[HSE06 hybrid DFT] wurtzite GaN in P63mc, Fe on Ga's site next to In on Ga's site, charge +1, spin 2, about Cs symmetry, nucleus: Ga with 4 N at 1.93 to 1.99 Å, 3.24 Å from the atom with the most spin, mean of 2 alike: nuclear quadrupole coupling constant (NQCC) of gallium-69 = 11.5 MHz, asymmetry parameter η = 0.66, spin-up minus spin-down electron count in the atom's Voronoi cell = 0.009 electrons, s contribution to the site's PAW-sphere spin magnetisation = 0.003 electrons, p-orbital spin population in the atom's PAW sphere = 0.005 electrons, d contribution to the site's PAW-sphere spin magnetisation = 0.001 electrons
[PBEsol on r²SCAN+rVV10 geometries] a shorted capacitor of polar (Pca21) Hf0.5Zr0.5O2 (001) between Ta-ended TaC(111) electrodes, 8 cation planes thick, ordered alloy, rock-salt TaC strained to fit the film, abrupt single-domain model, polarization counted from cubic fluorite, polarized from bottom to top, with one O moved from the film's outermost layer into the electrode at the top interface, one per 79 Å², neutral cell (remark: the same calculation in r2SCAN+rVV10 missed its lab check; an electrode reconstructed; the defect may be spread over several sites): reaction energy for oxygen transfer from the film into the electrode = 2.87 eV
[r²SCAN+rVV10] hydroxylated m-HfO2(-111) (2.3 terminal OH and 2.3 μ-OH per nm²), band of the O-H stretch of hydrogen-bonded OH bonded to three Hf (one mode per cell) at the reacting site after the step O-H* + O-MoO2Cl* → (O)2MoO2* + HCl (earlier: MoO2Cl2 binds at O-H and loses Cl as HCl), cell covering 1.3 square nanometres (remark: such values missed their lab check in r2SCAN+rVV10; other bonds also changed, which the equation doesn't show; the product may have lower forms; rough for a hydrogen-bonded group): band position with Morse anharmonic correction = 3417 1/cm
[r²SCAN + Landauer transport] Co-substituted Σ5 (210)[001] STGB (Al site) of CsCl-type RuAl, GB solute coverage = 0.84 atoms nm⁻² (remark: this method missed its lab check on pure metals' clean boundaries; what a magnetic solute adds depends strongly on the functional; the functionals differ on the solute's moment; may not be converged): spin-up specific resistance = 3.76 fΩ m², specific resistance, ↓ spin channel only = 3.67 fΩ m²
[r2SCAN meta-GGA] antipolar orthorhombic (Pbca) ZrO2, clamped to the polar phase's (011) plane at +3% biaxial strain, in its own lowest orientation (remark: not checked against measurements): energy relative to the polar orthorhombic Pca2_1 film = 17.7 meV per formula unit
[HISS] V_O defect in amorphous Ga-Zn oxide, Ga/Zn = 1/1, mean of the values at the individual sites (remark: a learned potential made the glass; not checked against measurements): (+2/0) CTL below the CBM = 0.66 eV
[transition-state theory on PBEsol with r²SCAN+rVV10's prefactor] a single W adatom at a B step (with a triangular microfacet) of Mg(0001) (remark: the same calculation in r2SCAN+rVV10 missed its lab check on barriers; the adatom is metastable, as it's lower once it enters or rearranges the surface; functionals disagree on its spin; only a scale, as the barrier is under 3 kT): intralayer hop rate per path on the terrace, 25 °C = 1.3e+11 s⁻¹, intralayer hop rate per path on the terrace, 100 °C = 2e+11 s⁻¹, intralayer hop rate per path on the terrace, 250 °C = 3.3e+11 s⁻¹, intralayer hop rate per path on the terrace, 400 °C = 4.4e+11 s⁻¹
[r²SCAN+rVV10] hydroxylated α-cristobalite SiO2(101) (single silanols, 4.9 OH/nm²), reaction O-H* + Si(NMe2)4 → O-Si(NMe2)3* + HNMe2 (first ligand exchange), calculated in a cell of 1.63 square nanometers: TS bond length of the new H-N bond = 1.04 angstrom, TS bond length of the new Si-O bond = 2.41 angstrom, TS bond length of the scissile O-H bond = 1.69 angstrom, TS bond length of the scissile Si-N bond = 1.90 angstrom
[RPBE//rev-vdW-DF2] CH3O* → CH3* + O* on D0₂₃-ZrAl3(110), Al-terminated: activation barrier relative to the adsorbed reactant = 1.46 eV
[LAK on r²SCAN geometries] a-GaZnO (Ga:Zn = 5:1), O atom (bonded to 2 Ga and 1 Zn; 3.49 Å from the defect) at interstitial H (charge -1; as a hydroxyl; nearest metals Zn at 2.5 Å, Ga at 2.5 Å, Ga at 2.6 Å, Ga at 2.6 Å and Ga at 2.8 Å) (remark: such values missed their lab check; a learned potential made the glass; metals trap two of the electrons; the sign means little, as η is near 1): C_Q(¹⁷O) = -4.63 MHz
[r2SCAN meta-GGA] CdSe in P63mc, wurtzite structure, in shear on (0001) along [2-1-10], other stresses relaxed: d(Cd–Se) of the most stretched bond at shear strain γ = 17.5% = 2.679 angstrom, d(Cd–Se) of the most stretched bond at shear strain γ = 21% = 2.687 angstrom, d(Cd–Se) of the most stretched bond at shear strain γ = 24.5% = 2.695 angstrom, d(Cd–Se) of the most stretched bond at shear strain γ = 28% = 2.704 angstrom, d(Cd–Se) of the most stretched bond at shear strain γ = 31.5% = 2.713 angstrom
[r²SCAN molecular dynamics] initially bare Al(100), then modified (added F: 0.8 per nm²), recoil ejection of F from the surface, kick along the outward normal to the F atom, which has 2 F-Al bonds to the surface and is outermost, 1.27 nm² cell at 0 K (remark: this method missed its lab check on differences between elements' cohesive energies; the fragment may still share charge with the slab where its flight was stopped): threshold recoil energy Eth = 5.77 eV, threshold recoil energy normalized to the frozen-atom removal energy = 1.10
[r2SCAN meta-GGA] RhSi in P213, B20 structure, in tension along [111], other stresses relaxed: length of the most stretched Rh–Si bond at 12.5% tensile strain = 2.789 angstrom, length of the most stretched Rh–Si bond at 15% tensile strain = 2.938 angstrom, length of the most stretched Rh–Si bond at 17.5% tensile strain = 3.040 angstrom, length of the most stretched Rh–Si bond at 20% tensile strain = 3.100 angstrom, length of the most stretched Rh–Si bond at 22.5% tensile strain = 3.153 angstrom, length of the most stretched Rh–Si bond at 25% tensile strain = 3.186 angstrom
[optB88-vdW//rev-vdW-DF2] reaction Rh(EtCp)(CO)2* → Rh(CO)2* + (EtCp)* on Rh(111) precovered with 7.6 CO per nm², 1.57 nm² of surface per periodic cell (remark: the same calculation in rev-vdW-DF2 missed its lab check on clean surfaces' barriers; any barrier to entering the layer is left out; only an estimate, as no saddle converged): transition-state level on the energy profile, with the gas-phase reactant as zero = -0.22 eV
[PBEsol ΔSCF on r²SCAN+rVV10 geometries] clean Cu2O(111), F atom (bonded to C; one of 6 alike) of intact adsorbed hexafluoroacetylacetone (enol), areal coverage of 0.81 per square nanometer (remark: its lab check passed, but had no case like this; another termination may be more stable; the surface is metastable, as it has a lower form; includes a rearrangement of the slab; at best metastable, as a reacted form is lower; less sure, as electrons probably drifted into a level that the hole pulls down): BE(F 1s) relative to E_vac of the surface prior to adsorption (single-line experimental calibration) = 692.42 eV
[HSE06 hybrid DFT] Aurivillius-phase SBT in No. 36, Sb substitutional on Sr, atoms exchanged with reservoirs of the pure elements (remark: not checked against measurements): formation energy E_f of the defect with charge +3 for a Fermi level at the top of the valence band = 0.11 eV
[rev-vdW-DF2] surface-hydroxylated α-Al2O3(0001) with bridge-bonded OH at an areal density of 15.3 nm⁻², band of the bend of OH bonded to two Al (the 3rd highest in wavenumber of 4 such; one mode per cell) at the reacting site after the step O-H* + Si(nPr)Cl3 → O-Si(nPr)Cl2* + HCl, cell covering 1.4 square nanometres (remark: such values missed their lab check in r2SCAN+rVV10; the product may have lower forms): wave number (harmonic) = 815 1/cm
[G0W0@ωB97X-D3(BJ)//ωB97X-D3(BJ)] gaseous FeCpCl, name: chloro(cyclopentadienyl)iron (remark: not checked against measurements): vertical ionization energy from occupied level 19 (counted from the HOMO, degenerate levels as one) = 18.6 eV, vertical ionization energy from occupied level 20 (counted from the HOMO, degenerate levels as one) = 23.1 eV, vertical ionization energy from occupied level 21 (counted from the HOMO, degenerate levels as one) = 23.5 eV, vertical ionization energy from occupied level 22 (counted from the HOMO, degenerate levels as one) = 27.7 eV
[DFT (PBEsol)] H interstitial in a TiN(111)/monoclinic HfO2(001)/TiN(111) stack, electrode side of interface 1, 2.8 Å from the interface, 6.3×10¹³ /cm² (remark: one site in one model; not checked against measurements): formation energy with the electron reservoir at the electrode Fermi level and H2 molecules as the atomic reservoir = 2.07 eV
[PBEsol on HSE06 geometries] ZB gallium(III) arsenide, Zr substitutional on Ga, charge 0, spin 1/2, about D2 symmetry, nucleus: Zr with 4 As at 2.61 Å, part of the defect and with the most spin (remark: hardly checked against measurements for such a metal; much of the isotropic part may be the PAW potential's error; the isotropic part is numerically unsure by about 3 MHz; the orbital term is left out, and may be large; the isotropic part lacks core polarization): isotropic ⁹¹Zr HFCC = 39.2 MHz
[HSE06-D3(BJ)//r²SCAN+rVV10] β-Si3N4(0001) with 6.0 NH2 and 6.0 NH per nm², reaction N-H* + Ge(NMe2)4 → N-Ge(NMe2)3* + HNMe2 (first ligand exchange), 1.50 nm² cell: computed energy gap of the unreacted thin slab including surface states = 4.14 eV, pre-reaction HOMO level of the slab relative to E_vac = -4.86 eV, vacuum-aligned lowest empty level of the slab before the surface reaction = -0.72 eV, computed band gap Eg of the thin slab with surface states at the transition-state geometry = 3.95 eV, computed band gap of the thin slab after the reaction step (surface states included, any gas-phase product removed) = 4.24 eV, E_HOMO (slab, vs. vacuum, after reaction, any gas product removed) = -5.10 eV
[r²SCAN ΔSCF on r²SCAN+rVV10 geometries] surface-hydroxylated bixbyite-structured In2O3(111) bearing 3.4 bridge-bonded OH per nm², O atom (in C2H5O; bonded to C, and to 2 In of the surface) of the adsorbed product of the step OH* + EtOH → OEt* + H2O, areal coverage of 0.56 per square nanometer (remark: not checked against measurements; the product may have lower forms): O 1s XPS binding-energy shift relative to O bonded to H and C in gaseous ethanol = -3.78 eV, initial-state part of the O 1s shift (relative to O bonded to H and C in gaseous EtOH) = -0.93 eV, final-state (screening) part of the O 1s shift (relative to O bonded to H and C in gaseous EtOH) = -2.85 eV
[PBEsol on r²SCAN geometries] initially clean asymmetric-dimer Si(100)-p(2×2) with HBr added to a coverage of 6.8 × 10¹⁴ cm⁻², recoil ejection of SiHBr2 from the surface, whole SiHBr2 group kicked along the outward surface normal, 1 Si–Si bond to the surface, group's Si atom 1.29 Å below the topmost atom, 1.18 nm² cell, 0 K (remark: the same calculation in r2SCAN missed its lab check on differences between elements' cohesive energies): E_removal (neutral SiHBr2 to infinite separation, unrelaxed) = 2.80 eV
[r2SCAN meta-GGA] a-InZnO (In:Zn = 1:1), O atom (bonded to 2 In and 3 Zn; to 2 In and 2 Zn without the defect; 3.15 Å from the defect) at an O vacancy (charge +2; the missing O was bonded to 2 In and 2 Zn; nearest metals In at 2.1 Å, In at 2.2 Å, Zn at 2.4 Å, Zn at 2.7 Å and Zn at 3.3 Å) (remark: such values missed their lab check; a learned potential made the glass): C_Q(¹⁷O) = 3.74 MHz, electric field gradient asymmetry parameter = 0.22